Calculated properties

Li2YScS4 (P2/m); r²SCAN; S–neighbour distance averaged over the 6 closest atoms 2.678 Å
CaPb4Se2S3 (C2/m); r²SCAN; S–neighbour distance averaged over the 6 closest atoms 2.989 Å; Se–neighbour distance averaged over the 6 closest atoms 3.039 Å